Simulation summary

MgZn5O6 (Cm, #8), +2.4% uniaxial deformation along [001] by DFT (PBE) => theoretical band gap 1.03 eV
Sn2SiGeO8 (Pmmn, #59) by MACE-MPA-0 (machine-learned potential) => bulk modulus 192 GPa
ordered KCl0.8I0.2 (R-3m, #166) by DFT (PBEsol) => hole mass (harmonic mean over directions) 1.161 m_e, shear modulus (Hill average) 9.14 GPa, Young's modulus (Hill average) 23.24 GPa, elastic constant C11 28.56 GPa, elastic constant C12 9.47 GPa
Ti4MoC5 (R-3m, #166), +0.5% uniaxial deformation along [0001] by GFN1-xTB (tight binding) => energy relative to the unstrained cell 0.235 meV/atom, uniaxial stress, positive in tension 1.373 GPa